First-principles data

1. monoclinic Zr4AgSi4 (C2/m): r2SCAN states at the Fermi level 0.37 per eV per atom
2. tetragonal SrCu9Si2 (I41/amd): r2SCAN states at the Fermi level 0.39 per eV per atom